{"compound": "N on O's site in amorphous In-Ga oxide (In:Ga = 1:5)", "system": "at an O site originally bonded to Ga at 1.87 Å, Ga at 1.94 Å, In at 2.16 Å, Fermi level at the conduction band minimum, against ½N2 and ½O2", "method": "HSE06 hybrid DFT", "remark": "a learned potential made the glass; not checked against measurements, and a related check on crystals missed; one site in one model; includes a lasting rearrangement of the glass", "energy of formation for charge state +1 [eV]": 5.77}
{"compound": "the gas-phase dissociative electron attachment e⁻ + Nb(O)H → NbO + H⁻", "method": "ωB97M-V//ωB97X-D3(BJ)", "remark": "not checked against measurements", "thermochemical reaction threshold ΔE(0 K) [eV]": 2.02}
{"compound": "amorphous InGaZnO₄", "system": "O atom (bonded to 1 In, 1 Ga and 1 Zn at 1.91 to 2.01 Å), sample 2, generated by quenching, no defect introduced", "method": "r2SCAN meta-GGA", "remark": "such values missed their lab check; a learned potential made the glass", "¹⁷O quadrupolar coupling constant C_Q [MHz]": 4.61, "asymmetry parameter η of the electric field gradient tensor": 0.58}
{"compound": "reaction of adsorbed cyclo[C(CHCH)CCCHCH] with adsorbed O to adsorbed cyclo[C(CHC)CCCHCH] and OH on Ru(101̄5)", "method": "RPBE//rev-vdW-DF2", "Ea relative to separately adsorbed reactants [eV]": 1.44}
{"compound": "gas-phase reaction CoF2 → CoF + F", "method": "r²SCAN-D4//PBE0-D3(BJ)", "remark": "the program warned about an electronic state", "ΔrH(298 K) [kJ mol⁻¹]": 528.8}
{"compound": "indium zinc oxide (amorphous, 2 In per 1 Zn)", "system": "In atom (bonded to 5 O at 2.08 to 2.25 Å), sample 2, generated by quenching, no defect introduced", "method": "r2SCAN meta-GGA", "remark": "such values missed their lab check, which had only other elements; a learned potential made the glass", "QCC C_Q for In-115 [MHz]": 194, "asymmetry parameter η of the electric field gradient tensor": 0.66}
{"compound": "heterostructure of monolayer MoS₂ on polar monolayer α-In₂Se₃", "system": "√7×√7 on 2×2 cells, rotated by 19°, the polar layer strained to fit, the polar layer's dipole towards MoS2, which lies on its fourfold side", "method": "r²SCAN+rVV10", "remark": "not checked against measurements", "valence band maximum relative to the vacuum above (at 0.82 of the way from Γ to M in the supercell's folded zone) [eV]": -5.655, "share of the VBM partial charge density in layer 1 from the bottom [%]": 100, "share of the VBM partial charge density in layer 2 from the bottom [%]": 0.00, "conduction band edge Ec at the supercell Γ point with respect to the vacuum above the slab [eV]": -4.574, "share of the CBM partial charge density in layer 1 from the bottom [%]": 93, "share of the CBM partial charge density in layer 2 from the bottom [%]": 7}
{"compound": "the reaction acac* → CH3C(O)CC(CH3)O* + H* on Al-terminated RuAl(100)", "system": "acac: acetylacetonate", "method": "optB88-vdW//rev-vdW-DF2", "remark": "the same calculation in rev-vdW-DF2 missed its lab check", "Ea from the adsorbed reactant [eV]": 1.06}
{"compound": "Si(100)-(2×1), with one H on each dimer atom", "system": "etch step (*Si)SiCl3 + Cl(g) → *Si• + SiCl4(g) (Cl• breaking the last Si-Si back bond; once the site has reacted with 2 HCl), 1.18 nm² cell", "method": "RPBE//r²SCAN+rVV10", "remark": "not checked against measurements; its electronic state is in doubt; without the halogen atom's spin-orbit coupling", "reaction energy with products still adsorbed, relative to the separated reactants [eV]": -2.84}
{"compound": "ZnO (P63mc) with Ta on 2.08% of the Zn sites (8.8×10²⁰ cm⁻³)", "system": "periodic array of neutral dopants, at the undoped r2SCAN lattice, site symmetry 3m, no spin-orbit coupling", "method": "HSE06 on r²SCAN geometries", "remark": "not checked against measurements; its carriers are neither clearly free nor bound", "change in VBM energy due to doping, with the host atom cores as reference [eV]": -0.043, "band-unfolding weight of the VBM state [%]": 82, "Ta contribution to the valence band maximum [%]": 0.1}
{"compound": "F-covered amorphous HfO₂ (6.7 F atoms/nm²)", "system": "reaction Hf(HCOO)2* + F* + HCOOH(g) → Hf(HCOO)3* + HF(g) at a top Hf atom (originally bonded to 5 F and 1 O), periodic surface cell, 1.19 nm² in area", "method": "RPBE//r²SCAN+rVV10", "remark": "not checked against measurements; a state may be metastable; one patch of a glass that a learned potential made; the surface is metastable, as it has a lower form", "ligand-uptake reaction energy [eV]": 0.54}
{"compound": "amorphous Al2O3 with 7.2 OH per nm²", "system": "reaction O-H* + WCl5 → O-WCl4* + HCl at a full inhibitor layer of acetylacetone (enol) (bound by Hacac + OH* → C5H7O2* + H2O; 3.6 per nm²), 1.11 nm² cell", "method": "HSE06-D3(BJ)//r²SCAN+rVV10", "remark": "not checked against measurements; a surface atom is drawn up, over an unknown barrier; one patch of a glass that a learned potential made; the slab has a lower form", "reaction energy with the products still adsorbed, referenced to the separated reactants [eV]": -0.63, "energy of the separated products relative to the separated reactants [eV]": -0.35}